Simulation summary

r2SCAN meta-GGA predicts that CrGeON (space group P4/mmm, No. 123) has a Cr 3d partial density of states at the Fermi level per eV per Cr atom of 0.46, a Ge 4s partial density of states at the Fermi level per eV per Ge atom of 0.22, a Ge 4p partial density of states at the Fermi level per eV per Ge atom of 0.12, an O 2p partial density of states at the Fermi level per eV per O atom of 0.12 and a N 2p partial density of states at the Fermi level per eV per N atom of 0.24.